Calculated properties

gallium zinc oxide (amorphous, 1 Ga per 1 Zn), Ga atom (bonded to 4 O; 3.65 Å from the defect) at interstitial H (charge +1; as a hydroxyl; nearest metals Zn at 2.3 Å, Zn at 2.4 Å, Zn at 2.4 Å, Zn at 2.6 Å and Ga at 3.6 Å) by r2SCAN (remark: not checked against measurements; a learned potential made the glass; without the cell's charged background, about 0.2 eV higher per unit of positive charge; with the core hole its sign may differ) -> initial-state Ga 1s binding energy relative to the average for gallium in the defect-free film -0.03 eV, initial-state Ga 1s core-level shift (CLS) from the same atom's binding energy in the pristine structure -0.06 eV